Computed values

- tetragonal CrPd12Ag3 (P4/mmm): r²SCAN DOS at EF 1.22 per eV per atom
- triclinic SrCaBiCmO6 (P-1): r²SCAN electron occupation of the 6s subshell per bismuth atom 1.0, barycentre of the filled part of the Bi 6s band referenced to the valence band edge Ev -9.22 eV, electron occupation of the 6p subshell per bismuth atom 1.1, barycentre of the filled part of the Bi 6p band referenced to the valence band edge Ev -4.63 eV, number of electrons in occupied 6d states per curium atom 1.3, centroid of the occupied Cm 6d PDOS (VBM set to zero) -3.18 eV
- monoclinic C10H14N2O8P2Zn2 (P2_1/c): r2SCAN+rVV10 average partial charge on nitrogen by Bader partitioning -1.36 e, average partial charge on hydrogen by Bader partitioning 0.16 e, average partial charge on zinc by Bader partitioning 1.36 e, average partial charge on carbon by Bader partitioning 0.20 e, average partial charge on phosphorus by Bader partitioning 3.67 e, average partial charge on oxygen by Bader partitioning -1.45 e
- monoclinic Pb3Zr2TiO9 (Cm): r²SCAN effective electron mass in the a direction 0.82 m0, effective mass of electrons along the crystallographic b axis 1.8 m0, effective mass of electrons along the crystallographic c axis 20 m0
- orthorhombic W3CrB4 (Amm2): r²SCAN nearest-neighbour B–B distance 1.79 Å, dNN(Cr–B) 2.25 Å, dNN(W–B) 2.29 Å
- monoclinic In3PaBr7 (Cm): r2SCAN+rVV10 conduction-band density-of-states effective mass 9.5 m0, conduction-band effective DOS at 300 K 7.4e+20 cm^-3, energy distance to the next-lowest conduction band with the same spin orientation 0.00 eV, opposite-spin CB edge relative to the overall CB minimum 0.53 eV, m*_DOS,h 16 m0, effective density of states for holes at T = 300 K 1.6e+21 cm^-3
- hexagonal LaGe3 (P6_3/mmc): r²SCAN optical dielectric constant (real part, 633 nm) 1.2, absorptive part ε2 of the complex permittivity for 633 nm light 26
- orthorhombic Ca2LaRh (Cmcm): r²SCAN modulus of elasticity in shear 15.7 GPa, Young's modulus (Y) 39.6 GPa, Poisson's coefficient ν 0.26, mass density 4.18 g/cm3, bulk modulus under hydrostatic loading 26.3 GPa, universal anisotropy index A^U 0.29
- TbMnO3 (Pnma): r2SCAN+U manganese electric field gradient (Vzz) -0.94 ×10²¹ V/m², EFG asymmetry parameter η at the Mn site 0.51, unsigned quadrupole coupling constant (QCC) of Mn 7.53 MHz, highest-frequency Mn NQR line 2.16 MHz
- orthorhombic Sr3Al2 (Cmmm): r²SCAN width of the hyperbolic region 0.00 eV, mean imaginary dielectric constant ε₂ due to interband transitions at wavelengths of 800 to 2500 nm 26
- hexagonal molybdenum sulfide selenide (P-6m2): r2SCAN+rVV10 selenium electric field gradient (Vzz) -9.95 ×10²¹ V/m², EFG asymmetry parameter η at the Se site 0.00, sulfur electric field gradient (Vzz) -5.78 ×10²¹ V/m², EFG asymmetry parameter η at the S site 0.00, unsigned quadrupole coupling constant (QCC) of S 9.69 MHz, highest-frequency S NQR line 4.85 MHz
- monoclinic SnTa2O6 (C2/m): r²SCAN energy above the convex hull 108 meV atom⁻¹, E_coh 6.66 eV atom⁻¹, mass density 7.35 g/cm3, energy of formation including the spin-orbit interaction -2.627 eV atom⁻¹